Computed values

CaPbTeS in P4/mmm
functional: MACE-MPA-0 (machine-learned potential)
elastic modulus C44: 16.13 GPa
mixing enthalpy with respect to P4/mmm CaPbTe2 and P4/mmm CaPbS2: 96.01 meV per atom
isotropic Poisson ratio (VRH): 0.279
longitudinal acoustic velocity (polycrystalline average): 3.682 km s⁻¹
v_t (polycrystal): 2.040 km s⁻¹
Debye temperature (elastic): 217.1 K

Ti4NiAl7(001) slab in Immm, 6.0 Å slab
functional: HSE06 hybrid DFT
computed E_gap: 0.00 eV

Zr2CoNiSb2 in I-42d
functional: HISS
mean density of states in a window of roughly ±0.4 eV centred on E_F: 0.321 states/eV per atom

rock salt MgSe, point defect Cr_Mg, substituted fraction x = 1/16
functional: r2SCAN meta-GGA
computed widest band gap in the vicinity of the Fermi level: 1.407 eV
computed gap between the highest occupied and lowest unoccupied levels: 0.000 eV
measured: undoped MgSe (zinc blende, F-43m): band gap = 4.05 eV (300 K)

RbTl4AgO2S in P4/mmm
functional: MS0
remark: doubtful: the cell and its end members may not have kept one structure
mixing enthalpy with respect to P4/mmm Rb5AgO2S and P4/mmm Tl5AgO2S: -5.152 meV per atom

Sc5CoNi4(110) slab in P4/mmm, 4.4 Å slab
functional: DFT (PBEsol)
mean nearest-neighbour distance: 2.455 angstrom
slab thickness between the outermost nuclei: 2.361 angstrom
minimum atomic pair distance r_min: 2.421 angstrom

GaAl2PAs2(001) slab in Immm, 17.0 Å slab
functional: DFT-LDA
work function Φ: 4.91 eV

FeAs4 in C2/m, point defect Se_As (next to 3 As and 1 Fe), substituted fraction x = 1/24
functional: rev-vdW-DF2
computed gap between the highest occupied and lowest unoccupied levels: 0.000 eV

SrAg2Te2 in P-3m1
functional: N12
remark: doubtful: it includes the strain energy of another functional's geometry
E_form: -0.62 eV/atom

Sc2SnN, (11-20) film, about 10 Å thick (on the ordered crystal's own axes), with Y for the outermost Sc
functional: HSE06 hybrid DFT
computed E_gap: 0.00 eV

GdPtSi in I41md, (110) surface, 5.8 Å film
functional: r2SCAN meta-GGA
magnetization M: 2.43 Bohr magnetons per atom

chalcopyrite ZnGeP2 in I-42d, B substituting for Ge, 1 in 8
functional: HSE06 hybrid DFT
computed widest band gap in the vicinity of the Fermi level: 1.821 eV
computed gap between the highest occupied and lowest unoccupied levels: 0.000 eV
measured: undoped ZnGeP2 (chalcopyrite, I-42d): band gap = 2.2 eV (298 K)

MgLaCuZn(110) slab in F-43m, 9.7 Å slab
functional: HISS
computed E_gap: 0.00 eV

CoSn2 in I4/mcm, point defect Sc_Co, substituted fraction x = 1/8
functional: r2SCAN meta-GGA
unit cell dimension a: 6.417 angstrom
c: 5.504 angstrom
average bond length at the dopant site (10 nearest neighbors): 2.866 angstrom
ΔV/V (per-atom volumes): 4.851 %

cubic perovskite BaOsO3, point defect V_Ba⁰, 35 atoms/cell
functional: DFT-LDA
remark: doubtful
net μ_spin per cell: 0.000 μ_B

Fr3FeF6(110) slab in Fm-3m, 13.5 Å slab
functional: DFT (PBEsol)
maximum spin magnetic moment on a single atom: 4.033 μ_B

AsOF in P21, point defect V_As⁰, 36-atom host supercell, chemical potentials taken from the elemental phases
functional: HSE06+D3(BJ)
remark: doubtful: it includes the strain energy of another functional's geometry
formation energy E_f: 5.96 eV

ScTiAl6 in P4/mmm, neutral Sc-on-Al antisite (next to 8 Al and 4 Ti), 32-atom cell
functional: DFT (PBEsol)
mean density of states in a window of roughly ±0.4 eV centred on E_F: 0.448 states/eV per atom

FeNi3S4 in P-43m
functional: r2SCAN meta-GGA
remark: doubtful
mean density of states in a window of roughly ±0.4 eV centred on E_F: 0.623 states/eV per atom
spin polarization near E_F: 48.88 %
maximum spin magnetic moment on a single atom: 2.288 μ_B

Zr3O2 in R-3c
functional: SevenNet-l3i5 (machine-learned potential)
E_form: -2.09 eV/atom

Ba2S in P4/nmm, point defect S_i⁰, 24-atom simulation cell, Ba-rich chemical potentials
functional: r2SCAN meta-GGA
formation energy E_f: 0.01 eV

ZrRu17 in C2/m, middle impurity pair
functional: TM
remark: doubtful: it includes the strain energy of another functional's geometry
pair binding energy (negative = bound): -0.163 eV

Tl2Te3 in C2/c, (010) surface, 9.7 Å film
functional: r2SCAN meta-GGA
E_vac − E_VBM: 4.73 eV

In4AsSb3 in P-1, point defect Sb_As⁰, 32 atoms/cell
functional: DFT (PBEsol)
mean density of states in a window of roughly ±0.4 eV centred on E_F: 0.556 states/eV per atom